Calculated properties

SnO2 in the amorphous state, one Ne atom, most stable site in a single supercell, center 2.7 Å from the nearest unperturbed host atom, shortest guest–host distance d(Ne–O) = 2.73 Å, static | r²SCAN+rVV10 (remark: a learned potential made the glass) | Bader topological charge of Ne -0.03 e | max. glass-atom displacement 0.04 Å | host strain energy 0.01 eV
GeS2 in the amorphous state, one Ne atom, guest at the saddle point, in the migration bottleneck of one glass model, centred 2.5 Å from the nearest atom before gas insertion, tightest contact Ne to S 2.80 Å | r²SCAN+rVV10 (remark: a learned potential made the glass; the top is approximate, as no saddle converged) | Bader topological charge of Ne -0.05 e | max. glass-atom displacement 0.35 Å | host strain energy 0.15 eV
Y2Si2O7 in the amorphous state, one Ne atom, most stable site in a single supercell, center 2.5 Å from the nearest unperturbed host atom, shortest guest–host distance d(Ne–O) = 2.59 Å, static | r²SCAN+rVV10 (remark: a learned potential made the glass) | Bader topological charge of Ne -0.03 e | max. glass-atom displacement 0.09 Å | host strain energy 0.03 eV
Ta2O5 in the amorphous state, one Ne atom, most stable site in a single supercell, center 2.55 Å from the nearest unperturbed host atom, shortest guest–host distance d(Ne–O) = 2.63 Å, static | r²SCAN+rVV10 (remark: a learned potential made the glass) | Bader topological charge of Ne -0.03 e | max. glass-atom displacement 0.11 Å | host strain energy 0.02 eV
LaAlO3 in the amorphous state, one Ne atom, most stable site in a single supercell, center 2.43 Å from the nearest unperturbed host atom, shortest guest–host distance d(Ne–O) = 2.57 Å, static | r²SCAN+rVV10 (remark: a learned potential made the glass) | Bader topological charge of Ne -0.05 e | max. glass-atom displacement 0.21 Å | host strain energy 0.07 eV